Calculations on S2Se2SnZr in P2/m ((100) biaxial strain, ε = +3%) with optB86b-vdW (remark: doubtful: the average over energy may be far from the value at the Fermi level itself, and can even change the other way) yield a D(E) averaged from about 0.2 eV below to about 0.2 eV above E_F of 0.213 states/eV per atom.